* monoclinic (P21/c) ZrO2 with Mg on 3.12% of the cation sites and compensating vacancies on 1.56% of the O sites, clamped to the polar phase's (001) plane at 0% biaxial strain, in its own lowest orientation, one quasi-random Zr31MgO63 cell: r2SCAN+rVV10 average effective coordination number of Mg 5.7, average bond distance of Mg to its bonded neighbors 2.111 Å, average effective coordination number of Zr 6.6, average bond distance of Zr to its bonded neighbors 2.137 Å, average effective coordination number of O 3.4, average bond distance of O to its bonded neighbors 2.137 Å
* polar Pca2₁ phase of HfO2 with 6.25 cat.% Mg and compensating vacancies on 3.12% of O sites, (111)-oriented film at 0% biaxial strain, single Hf30Mg2O62 special quasirandom structure: r2SCAN+rVV10 average effective coordination number of Mg 5.2, average bond distance of Mg to its bonded neighbors 2.076 Å, average effective coordination number of Hf 6.6, average bond distance of Hf to its bonded neighbors 2.125 Å, average effective coordination number of O 3.4, average bond distance of O to its bonded neighbors 2.122 Å
* polar Pca2₁ phase of HfO2 with 3.12 cat.% Mg and compensating vacancies on 1.56% of O sites, epitaxially strained to the (001) plane of the polar phase at -1% biaxial strain, in its own lowest-energy orientation, single Hf31MgO63 SQS: r2SCAN+rVV10 average effective coordination number of Mg 5.7, average bond distance of Mg to its bonded neighbors 2.100 Å, average effective coordination number of Hf 6.7, average bond distance of Hf to its bonded neighbors 2.120 Å, average effective coordination number of O 3.4, average bond distance of O to its bonded neighbors 2.119 Å
* tetragonal P42/nmc Hf0.5Zr0.5O2 with Mg substituting 3.12% of the cation sites and charge-compensating vacancies on 1.56% of the O sites, epitaxially strained to the (001) plane of the polar phase at 0% biaxial strain, in its own lowest-energy orientation, single Zr16Hf15MgO63 SQS: r2SCAN+rVV10 average effective coordination number of Mg 4.5, average bond distance of Mg to its bonded neighbors 2.062 Å, average effective coordination number of Hf 6.4, average bond distance of Hf to its bonded neighbors 2.128 Å, average effective coordination number of Zr 6.5, average bond distance of Zr to its bonded neighbors 2.148 Å